| compound | space group | case | method | remark | result |
|---|---|---|---|---|---|
| CHfRu3 | Pm-3m, cubic | neutral hafnium on the ruthenium site (Hf_Ru), simulation box of 40 atoms | r²SCAN | - | mean outward shift of the defect site's first shell of neighbours 0.061 Å; largest shift of a host atom 0.108 Å |
| ZnGa2SnN4 | I-4 | - | HSE06 | - | calculated widest gap near the Fermi level 1.952 eV; calculated gap between filled and empty levels 1.952 eV |
| HfRh6Sn | P4/mmm | Pb substituting for Sn, 1 in 4 | r²SCAN+SOC | - | substitution energy 1.2 eV |
| ScSbSe2Te | - | neutral Te vacancy (next to 3 Sb) in a sheet, 30-atom cell, from the pure elements | LDA | doubtful: it includes the strain energy of another functional's geometry | formation energy 1.6 eV |